According to DFT (PBEsol), Ga3AlP3N in Pmm2, no. 25 has a bulk modulus B of 100 GPa.

According to PET-OMat-S (machine-learned potential), AgCd2InS4 in I-42m, no. 121 (remark: without LO-TO splitting) has a highest phonon wavenumber at q = 0 (without LO–TO splitting) of 293 cm^-1.

According to HISS+SOC, TiZr2Al in I4/mmm, no. 139 has an average DOS within approximately ±0.2 eV of the Fermi level of 0.628 states/eV per atom and a mean Fermi velocity ⟨v_F⟩ of 3.733 10⁵ m/s.

Measurements on Ga0.5In0.5As (alloy, F-43m) find a band gap of 0.81 eV. At the HISS level, InGaAs2 in R3m shows a computed energy band gap of 0.92 eV.

At the r2SCAN meta-GGA level, HfSi2C3 in Pmm2 (remark: without LO-TO splitting) shows a highest phonon wavenumber at q = 0 (without LO–TO splitting) of 831 cm^-1.

At the DFT-LDA level, AgTlS in P-6m2 shows a wavenumber of the lowest-lying optical phonon at the Brillouin zone centre (negative if imaginary) of 51.93 cm^-1.

According to DFT (PBEsol), NaLaLiInCl6 in R3 (remark: doubtful: the cell and its end members may not have kept one structure) has an energy of mixing ΔE_mix (reference states: NaLaIn2Cl6 and NaLaLi2Cl6, both in space group R3) of 25.52 meV/atom.

At the PET-OMat-S (machine-learned potential) level, AlGaTe3 in Cc, no. 9 (under biaxial strain of -2% in the (100) plane) (remark: without LO-TO splitting) shows a highest phonon wavenumber at q = 0 (without LO–TO splitting) of 329 cm^-1.

At the WC level, half-Heusler GdPdSb shows a maximum spin magnetic moment on a single atom of 6.934 μB.

According to r2SCAN meta-GGA, ordered Ba0.8Sr0.2O in I4/m, no. 87 (remark: doubtful: two programs disagree under PBEsol) has a static dielectric constant κ of 51.3.

According to HSE06 hybrid DFT, ScIn2GaN4 in C2/m, no. 12 (under biaxial strain of +3% in the (010) plane) has a computed energy band gap of 1.55 eV.

According to HSEsol+SOC, Zr3RhSi3Ge2 in P-62m, no. 189 (at the lattice parameters of Zr3RhGa3Ge2) has a computed energy band gap of 0.00 eV.

At the r2SCAN meta-GGA level, ScTaB4 in Immm, no. 71 shows an average DOS within approximately ±0.2 eV of the Fermi level of 0.118 states/eV per atom, an intraband plasma frequency ω_p (isotropic average) of 4.503 eV and an orientation-averaged ρλ product of 20.09 10⁻¹⁶ Ω m².

According to PET-OMat-S (machine-learned potential), Ti3Ru3GeSi2 in P-62m, no. 189 has an isotropic shear modulus μ (Hill approximation) of 72.59 GPa, a modulus of elasticity (Hill average) of 193.0 GPa, a C11 of 298.7 GPa, a C12 of 123.2 GPa, a C13 of 162.4 GPa and a C33 of 212.3 GPa.

At the r2SCAN meta-GGA level, La5YSnSiC2 in Immm, no. 71 shows a crystallographic density D_x of 5.874 g/cm³, an average distance from each atom to its closest neighbor of 2.747 Å, a lattice parameter a of 7.297 Å, a b-axis lattice constant of 7.335 Å, a unit-cell parameter c of 10.08 Å and an average bond length from Y to its 2 closest atoms of 2.425 Å.

At the rVV10 level, TaSn3S5Se3 in Pm, no. 6 (remark: without LO-TO splitting) shows a highest phonon wavenumber at q = 0 (without LO–TO splitting) of 342 cm^-1.

At the DFT (PBEsol) level, ordered Ta2.5Nb0.5C2 in P4/m, no. 83 shows an average DOS within approximately ±0.4 eV of the Fermi level of 0.412 states/eV per atom, an isotropic shear modulus μ (Hill approximation) of 157.5 GPa, a modulus of elasticity (Hill average) of 402.0 GPa, a highest phonon frequency at q = 0 for the cell used in the calculation of 564.6 cm^-1, an energy of mixing ΔE_mix (reference states: Nb3C2 and Ta3C2, both in space group P4/mbm) of -0.807 meV/atom and a Poisson's ratio (Voigt–Reuss–Hill average) of 0.276.

At the LDA (VWN) level, ScRhCuSi in F-43m, no. 216 (at the lattice parameters of ScRhCuAl) shows an average DOS within approximately ±0.2 eV of the Fermi level of 0.546 states/eV per atom and a mean Fermi velocity ⟨v_F⟩ of 4.303 10⁵ m/s.

In the lab, unstrained BeO (P63mc) shows a refractive index of 1.724 (at 589 nm). In the lab, unstrained BeO (wurtzite, P63mc) shows an exciton binding energy of 175 meV. According to HSE06+BSE, wurtzite BeO in P63mc (+2.25% shear strain between [1-100] and [11-20]) has a binding energy of the first direct exciton of 0.658 eV, an E_X (lowest bright state) of 8.892 eV and a n_BSE(589 nm) of 1.792.

At the PET-MAD-S 1.6 (machine-learned potential) level, SrLi6F8 in R-3 shows a volume of 10.5 Å³ per atom.

According to HSE06 hybrid DFT, Mg2Hf5Zr3Zn2 in Imm2 has an E_f of -0.08 eV atom⁻¹.

According to DFT (PBEsol), Y2AuPd in Fm-3m (remark: without LO-TO splitting) has a highest phonon wavenumber at q = 0 (without LO–TO splitting) of 166 cm^-1.

According to SevenNet-0 (machine-learned potential), NbVIr2O8 in Immm, no. 71 has a bulk modulus B of 206 GPa.

At the r2SCAN meta-GGA level, BeHgPb2As4 in I-42m, no. 121 (at the lattice parameters of BeHgSn2As4) shows an average DOS within approximately ±0.2 eV of the Fermi level of 0.082 states/eV per atom.